Computed values

Within PBEsol, Ga3Zr [I4/mmm] is found to have a basal-plane resistivity scaling figure of merit (ρ0λ) of 14.82 10⁻¹⁶ Ω m² and a ρ0 × λ (∥ c) of 16.45 10⁻¹⁶ Ω m². Ca2N [R-3m] (at 4.5 GPa) was studied in PBE, where its basal-plane resistivity scaling figure of merit (ρ0λ) equals 20.75 10⁻¹⁶ Ω m² and its ρ0 × λ (∥ c) equals 156.3 10⁻¹⁶ Ω m². 1T-Te2Ti [P-3m1] (pressure: 4 GPa) was studied in PBE+D3(BJ), where its basal-plane resistivity scaling figure of merit (ρ0λ) equals 14.06 10⁻¹⁶ Ω m². hcp Ag [P6_3/mmc] (relaxed from hcp) was studied in PBE, where its basal-plane resistivity scaling figure of merit (ρ0λ) equals 8.424 10⁻¹⁶ Ω m², its ρ0 × λ (∥ c) equals 9.056 10⁻¹⁶ Ω m² and its E − E_fcc equals 4.25 meV atom⁻¹.